GeSiO4 (space group P21212), neutral Ge vacancy, 24-atom cell, from the pure elements by RPBE (remark: doubtful: it includes the strain energy of another functional's geometry) => formation energy E$_f$ 8.62 eV